Calculated properties

GLLB-SC run on orthorhombic PbSr2O4 in Pbam, No. 55 finished: calculated excess of the least direct gap over the band gap in GLLB-SC = 0.22 eV
GLLB-SC run on LiNbRhGa in F-43m finished: calculated excess of the least direct gap over the band gap in GLLB-SC = 0.54 eV
GLLB-SC run on NaRhO2 in Fd-3m finished: calculated excess of the least direct gap over the band gap in GLLB-SC = 0.09 eV
GLLB-SC run on orthorhombic Nb3Ba2RbO10 in Amm2, No. 38 finished: calculated excess of the least direct gap over the band gap in GLLB-SC = 0.80 eV
GLLB-SC run on antifluorite Na2Se finished: calculated excess of the least direct gap over the band gap in GLLB-SC = 0.00 eV
GLLB-SC run on Li2ZnSiS4 in I-4 finished: calculated excess of the least direct gap over the band gap in GLLB-SC = 0.07 eV